Within PET-OMat-S (machine-learned potential), barium aluminum tantalum oxide (Ba2AlTaO6) [P4/mmm, No. 123] is found to have a lowest zone-center optical phonon frequency (negative if imaginary) of 97.19 cm^-1.

Within SevenNet-l3i5 (machine-learned potential), AuScSSe [R3m, No. 160] (remark: doubtful: it relaxed to a cell whose proportions differ from the given one's by over 8%) is found to have a lowest zone-center optical phonon frequency (negative if imaginary) of 60.04 cm^-1.